DFT results

With r2SCAN molecular dynamics, we obtain for the recoil ejection of SiF2 from the surface of reconstructed amorphous SiO2 with OH, plus 2.8 HF per nm² (kick along the outward normal to the group SiF2 as a whole, which has 2 Si-O bonds to the surface and whose Si lies 3.09 Å below the highest atom, 1.45 nm² cell at 0 K, one trajectory after a recoil of 20.83 eV, the departing fragment being the kicked atoms with any ligands that hung on them, less any that have broken away) (remark: a learned potential made the glass) a greatest force pulling the departing fragment back of 8.56 eV/Å and a rise of the departing fragment at the greatest force of 1.16 Å.